compound; symmetry; system; method; remark; result
TiTaSi4; F222; +2% biaxial strain in the (010) plane; LDA; -; calculated band gap 0.0 eV
TlGaSSe; -; sheet; WC; doubtful; electron affinity 5.3 eV